When interstitial Ga at the Frank partial of interstitial type in Si in Fd-3m (Burgers vector 1/3⟨111⟩, line along ⟨110⟩, fault plane (111), core structure: 5/7 ring, with every atom fourfold, one defect per 15.4 Å of line) is calculated with HSE06 on r2SCAN geometries (remark: the same calculation in r2SCAN missed its lab check), the Eb to the dislocation (Eb > 0 attractive), EF − E_VBM = 0.19 eV is 1.51 eV and the Eb to the dislocation (Eb > 0 attractive), EF − E_VBM = 0.8 eV is 1.91 eV.
We ran G0W0@ωB97X-D3(BJ)//ωB97X-D3(BJ) on gaseous MnCl(CO)2 (name: dicarbonylchloromanganese) (remark: not checked against measurements) and found that its BE of occupied level 7 (levels counted from the highest, degeneracies grouped) is 11.3 eV, its BE of occupied level 8 (levels counted from the highest, degeneracies grouped) is 11.5 eV, its BE of occupied level 9 (levels counted from the highest, degeneracies grouped) is 11.6 eV, its BE of occupied level 10 (levels counted from the highest, degeneracies grouped) is 11.9 eV, its BE of occupied level 11 (levels counted from the highest, degeneracies grouped) is 12.2 eV and its BE of occupied level 12 (levels counted from the highest, degeneracies grouped) is 15.4 eV.
We ran DFT-r2SCAN on an O atom (neighbours Zn at 1.99 Å (which has 4 O), In at 2.14 Å (5 O), In at 2.23 Å (6 O), In at 2.34 Å (6 O)) in amorphous 4:1:1 indium-gallium-zinc oxide (quenched sample no. 6, free of defects) (remark: not checked against measurements; a learned potential made the glass) and found that its O 1s binding energy shift in the initial-state approximation, relative to the O mean in the pristine film is 0.22 eV.
When a defect pair of a P vacancy defect and a Be-for-In substitution in zinc-blende InP in No. 216 (charge 0, Cs symmetry, atom: the defect's Be, with 3 P as neighbours) is calculated with DFT-r2SCAN, the highest single-atom vibrational wavenumber with all other atoms frozen is 516 cm⁻¹, the Einstein wavenumber along the intermediate principal axis (all other atoms fixed) is 513 cm⁻¹ and the lowest principal Einstein frequency of the atom with the rest of the lattice held fixed is 317 cm⁻¹.
When Ir(CH2CHCH2)3* dissociation to Ir(CH2CHCH2)2* + CH2CHCH2* on CH2CHCH2-precovered Ir(111) (1.9 CH2CHCH2 nm⁻²) (periodic surface cell of 1.61 square nanometres) is calculated with r2SCAN+rVV10//rev-vdW-DF2 (remark: the same calculation in rev-vdW-DF2 missed its lab check on clean surfaces' barriers), the Ea from the adsorbed reactant is 0.65 eV.
When penetration of atomic oxygen into the silicon-terminated (10-12) surface of NbSi2 (most weakly bound atom of a 4.9 atoms/nm² O adlayer (5 per cell), the rest remaining adsorbed, from its most stable subsurface site within 2.15 Å of the surface to its most stable site at a depth of 2.15–4.3 Å) is calculated with r2SCAN+rVV10 on rescaled rev-vdW-DF2 geometries (remark: not checked against measurements; not the effective barrier, as the route passes a lower minimum that would trap the atom), the saddle-point energy relative to the initial site, ZPE not included is 2.46 eV.
When interstitial H in amorphous In-La oxide (In:La = 5:1) (mean over sites, Fermi level at the conduction band minimum, against ½H2) is calculated with DFT-HSE06 (remark: a learned potential made the glass; not checked against measurements; some of its traps are shallow in r2SCAN, and may ionise in a larger cell), the formation energy of the defect in the -1 charge state is 0.49 eV.
When HfO2:(Sc,H) in the polar Pca2₁ phase, 6.25% cation-site Sc and 3.12% anion-site H (zero stress, one Hf30Sc2O62H2 special quasirandom structure (SQS)) is calculated with r2SCAN+rVV10 (remark: not checked against measurements), the cell length a is 5.222 Å, the b is 5.016 Å and the cell parameter c is 5.047 Å.